Crystal, System, Method, Remark, Surface stress component parallel to the 5.11 Å lattice vector (positive = tensile) [N/m], Surface stress perpendicular to the 5.11 Å cell edge (tensile positive) [N/m], Magnitude of the surface shear stress along the 5.11 Å cell edge [N/m]
"substrate-free Hf0.5Zr0.5O2 film 7 cation layers thick, cut parallel to the (010) plane of the monoclinic P21/c crystal", "plane-by-plane Hf/Zr ordering, uncovered surfaces", r2SCAN+rVV10, not checked against measurements, 1.01, 4.79, 0.40